Calculated properties

## otherwise clean Si(001)-2×1, with its top three layers of Ge, reaction Cl* + H* → HCl(g) (recombinative desorption) at the two atoms of one dimer (Ge-Cl and Ge-H), slab model with a 2.36 nm² lateral cell
RPBE//r2SCAN+rVV10 results
remark: r2SCAN+rVV10 missed its lab check on barriers
activation barrier: 1.63 eV
reverse barrier (from the adsorbed products): 0.12 eV

## H-terminated Si(110) (one H per surface Si atom), etch step (*Si)(*SiH)2SiH + HCl(g) → (*SiH)2SiHCl + *SiH (HCl breaking the Si-Si back bond), simulation box with 1.25 nm² in-plane area
HSE06-D3(BJ)//r2SCAN+rVV10 results
remark: r2SCAN+rVV10 missed its lab check on barriers
activation barrier (from the adsorbed state): 2.27 eV
transition-state energy (relative to the separated reactants): 2.10 eV
reverse barrier: 2.42 eV
overall barrier (largest rise from any state to a later one): 2.27 eV